compound  system  functional  remark  Bader charge of the reacting Si atom at the transition state [e]  Bader charge of the reacting H atom at the transition state [e]
α-cristobalite SiO2(101) at a single-silanol coverage of 4.9 groups/nm²  etch step (*O)3SiF + H2O(g) → (*O)2SiF(OH) + *OH (H2O breaking the Si-O back bond; biaxially strained by +4%), 1.76 nm² supercell  r2SCAN+rVV10  the reference surface relaxed to a lower form; charges from the smooth valence density  3.26  0.67